Calculated properties

## RbTl(SO4)2 in R32, no. 155
r2SCAN results
zz component of the S electric-field-gradient tensor in its principal axis system: -2.79 ×10²¹ V/m²
EFG asymmetry (S): 0.00
S quadrupolar coupling magnitude: 4.68 MHz
highest zero-field quadrupole resonance frequency of the S nuclei: 2.34 MHz

## NdBe13 in Fm-3c
r2SCAN results
zz component of the Nd electric-field-gradient tensor in its principal axis system: 0.00 ×10²¹ V/m²